Simulation summary

PBEsol run on orthorhombic Al3PAs2 [Imm2] finished: ΔHf = -0.48 eV atom⁻¹
PBE run on TlSe-type In0.5Ga0.5Se, -1.5% biaxial strain in the (100) plane finished: calculated band-gap energy = 0.00 eV
PBE run on hexagonal close-packed Rh finished: bulk elastic modulus = 252 GPa; vs observed: Rh (Fm-3m): bulk modulus 270.4 GPa (298 K, isothermal)
PBEsol run on trigonal Ga2InSb3 [P3m1] finished: lattice parameter a = 4.419 Å, lattice constant c = 10.85 Å, density = 5.607 g/cm^3, mean nearest-neighbour distance = 2.674 Å
SevenNet-l3i5 (machine-learned potential) run on EuAl4 [I4/mmm] finished: volume = 21.4 Å³/atom
PBE run on Nb4AsP3 [C2], +0.5% biaxial strain in the (001) plane (remark: doubtful) finished: density of states within about 0.2 eV of the Fermi energy = 0.128 states/eV per atom
PET-OMat-S (machine-learned potential) run on WMo [Ama2], +2.4% uniaxial strain along [010] finished: E_strained − E_unstrained = 6.995 meV per atom, uniaxial tensile stress (negative in compression) = 5.763 GPa
PET-OMAD-S (machine-learned potential) run on tetragonal ordered K0.5Na0.5MgAs [P4mm], +3% biaxial strain in the (100) plane, other dimensions held finished: E_strained − E_unstrained = 9.343 meV per atom, mean in-plane stress (negative in compression) = 1.822 GPa